First-principles data

crystal, case, functional, remark, result
amorphous In-Ga-Zn oxide (In:Ga:Zn = 1:3:2), "O atom (bonded to 2 Ga and 1 Zn; 3.27 Å from the defect) at an O vacancy holding one H (charge +1; as H on metal; the missing O was bonded to 2 Ga and 1 Zn; nearest metals Ga at 1.8 Å, Zn at 2.0 Å, Ga at 2.8 Å, Zn at 3.3 Å and Ga at 3.5 Å)", HSE06 on r2SCAN geometries, such values missed their lab check; a learned potential made the glass; includes a lasting rearrangement of the glass, ¹⁷O QCC (C_Q) 6.03 MHz
non-crystalline In-Ga oxide of metal composition In:Ga = 2:1, "O atom (bonded to 3 In at 2.11 to 2.15 Å), defect-free quenched configuration #7", DFT-r2SCAN, such values missed their lab check; a learned potential made the glass, ¹⁷O QCC (C_Q) 4.98 MHz; EFG asymmetry parameter η 0.36
non-crystalline In-Ga oxide of metal composition In:Ga = 1:1, "O atom (of a hydroxyl; neighbours In at 2.12 Å (which has 6 O), In at 2.12 Å (5 O), In at 2.64 Å (6 O); H at 0.972 Å; 0.97 Å from the defect) at two interstitial H from a split H2 (charge 0; as one H on metal and a hydroxyl; the metals nearest to either H are In at 1.8 Å, Ga at 2.3 Å, In at 2.7 Å, In at 2.7 Å and In at 2.8 Å)", DFT-r2SCAN, such values missed their lab check; a learned potential made the glass, ¹⁷O QCC (C_Q) -5.64 MHz; EFG asymmetry parameter η 0.69
non-crystalline Ga-Zn oxide of metal composition Ga:Zn = 5:1, "O atom (bonded to 2 Ga and 1 Zn; 2.86 Å from the defect) at an O vacancy with one H 2.1 Å away (charge -1; as H on metal; the missing O was bonded to 3 Ga; the metals nearest to the vacant site are Ga at 1.5 Å, Ga at 1.6 Å, Ga at 2.1 Å, Ga at 3.2 Å and Zn at 3.3 Å)", HSE06 on r2SCAN geometries, such values missed their lab check; a learned potential made the glass; metals trap two of the electrons, ¹⁷O QCC (C_Q) 6.22 MHz
amorphous In-Ga-Zn-O (In:Ga:Zn = 5:1:3), "O atom (bonded to 4 In and 1 Zn; 2.76 Å from the defect) at an O vacancy holding one H (charge +1; as H on metal; the missing O was bonded to 2 In and 2 Zn; nearest metals Zn at 1.8 Å, In at 2.2 Å, In at 2.2 Å, Zn at 2.9 Å and Zn at 3.5 Å)", HSE06 on r2SCAN geometries, such values missed their lab check; a learned potential made the glass, ¹⁷O QCC (C_Q) 4.02 MHz
non-crystalline In-Ga oxide of metal composition In:Ga = 1:5, "O atom (bonded to 3 Ga; 2.64 Å from the defect) at an O vacancy (charge +2; the missing O was bonded to 4 Ga; nearest metals Ga at 2.1 Å, Ga at 2.3 Å, Ga at 2.4 Å, Ga at 2.7 Å and Ga at 3.1 Å)", HSE06 on r2SCAN geometries, such values missed their lab check; a learned potential made the glass; includes a lasting rearrangement of the glass, ¹⁷O QCC (C_Q) 6.74 MHz
non-crystalline Ga-Zn oxide of metal composition Ga:Zn = 2:1, "O atom (bonded to 2 Ga and 1 Zn; 3.70 Å from the defect) at an O vacancy (charge 0; the missing O was bonded to 3 Ga; nearest metals Ga at 1.6 Å, Ga at 1.7 Å, Zn at 3.4 Å, Zn at 3.4 Å and Ga at 3.5 Å)", DFT-r2SCAN, such values missed their lab check; a learned potential made the glass; includes a lasting rearrangement of the glass, ¹⁷O QCC (C_Q) 5.93 MHz; EFG asymmetry parameter η 0.41
amorphous In-Ga-Zn-O (In:Ga:Zn = 1:4:1), "O atom (bonded to 1 In and 2 Ga; 3.53 Å from the defect) at an O vacancy (charge +2; the missing O was bonded to 1 In and 2 Ga; nearest metals Ga at 2.1 Å, In at 2.1 Å, Ga at 2.6 Å, Ga at 3.0 Å and In at 3.5 Å)", LAK on r2SCAN geometries, such values missed their lab check; a learned potential made the glass, ¹⁷O QCC (C_Q) 4.91 MHz
non-crystalline In-Ga oxide of metal composition In:Ga = 1:2, "O atom (bonded to 3 Ga; 2.44 Å from the defect) at interstitial H (charge -1; as H on metal; nearest metals Ga at 1.6 Å, Ga at 2.0 Å, Ga at 2.9 Å, Ga at 3.0 Å and In at 3.1 Å)", LAK on r2SCAN geometries, "such values missed their lab check; a learned potential made the glass; usually not the lowest form at this charge; the sign means little, as η is near 1", ¹⁷O QCC (C_Q) -4.72 MHz
amorphous In-Ga-Zn-O (In:Ga:Zn = 2:1:2), "O atom (bonded to 2 In and 1 Ga; 3.09 Å from the defect) at interstitial H (charge -1; as a hydroxyl; nearest metals Zn at 2.4 Å, In at 2.5 Å, Zn at 2.7 Å, In at 2.9 Å and In at 3.0 Å)", LAK on r2SCAN geometries, "such values missed their lab check; a learned potential made the glass; it may ionize in a larger cell; metals trap two of the electrons, and in HSE06 such forms are almost never as stable as charge +1", ¹⁷O QCC (C_Q) 5.89 MHz
non-crystalline Ga-Zn oxide of metal composition Ga:Zn = 1:2, "O atom (neighbours Ga at 1.82 Å (which has 4 O), Zn at 1.93 Å (4 O), Zn at 2.10 Å (5 O); 2.74 Å from the defect) at interstitial H (charge -1; as H on metal; nearest metals Zn at 1.6 Å, Zn at 1.7 Å, Zn at 2.9 Å, Zn at 3.1 Å and Ga at 3.2 Å)", LAK on r2SCAN geometries, such values missed their lab check; a learned potential made the glass; usually not the lowest form at this charge, ¹⁷O QCC (C_Q) 4.51 MHz; EFG asymmetry parameter η 0.40
amorphous In-Ga-Zn-O (In:Ga:Zn = 5:1:6), "O atom (bonded to 2 In and 1 Zn at 1.82 to 2.10 Å), defect-free quenched configuration #5", HSE06 on r2SCAN geometries, such values missed their lab check; a learned potential made the glass, ¹⁷O QCC (C_Q) 4.23 MHz
non-crystalline In-Zn oxide of metal composition In:Zn = 5:1, "O atom (bonded to 4 In; 2.77 Å from the defect) at an O vacancy (charge +2; the missing O was bonded to 3 In and 1 Zn; nearest metals In at 2.2 Å, In at 2.3 Å, Zn at 2.7 Å, In at 2.7 Å and In at 3.4 Å)", HSE06 on r2SCAN geometries, such values missed their lab check; a learned potential made the glass, ¹⁷O QCC (C_Q) -3.02 MHz
amorphous In-Ga-Zn-O (In:Ga:Zn = 2:1:3), "O atom (neighbours In at 2.16 Å (which has 6 O), In at 2.17 Å (6 O), In at 2.19 Å (5 O), In at 2.20 Å (5 O); 2.98 Å from the defect) at an O vacancy (charge +2; the missing O was bonded to 2 In and 2 Zn; nearest metals In at 2.3 Å, In at 2.6 Å, Zn at 2.7 Å, Zn at 3.0 Å and Zn at 3.1 Å)", DFT-r2SCAN, "such values missed their lab check; a learned potential made the glass; the sign means little, as η is near 1", ¹⁷O QCC (C_Q) 1.83 MHz; EFG asymmetry parameter η 0.96
amorphous InGaZnO4, "O atom (bonded to 2 In, 1 Ga and 1 Zn; 3.42 Å from the defect) at an O vacancy with one H 3.4 Å away (charge -1; as H on metal; the missing O was bonded to 3 In and 1 Ga; the metals nearest to the vacant site are Ga at 1.5 Å, Zn at 1.9 Å, Ga at 2.2 Å, Zn at 3.2 Å and Ga at 3.3 Å)", HSE06 on r2SCAN geometries, "such values missed their lab check; a learned potential made the glass; metals trap two of the electrons, and in HSE06 such forms are almost never as stable as charge +1; the sign means little, as η is near 1", ¹⁷O QCC (C_Q) 2.18 MHz
amorphous In-Ga-Zn oxide (In:Ga:Zn = 4:2:3), "O atom (bonded to 2 In and 1 Zn; 3.48 Å from the defect) at an O vacancy (charge +2; the missing O was bonded to 2 In, 1 Ga and 1 Zn; nearest metals In at 2.1 Å, Zn at 2.3 Å, Ga at 2.5 Å, In at 2.7 Å and In at 3.4 Å)", LAK on r2SCAN geometries, such values missed their lab check; a learned potential made the glass, ¹⁷O QCC (C_Q) 4.48 MHz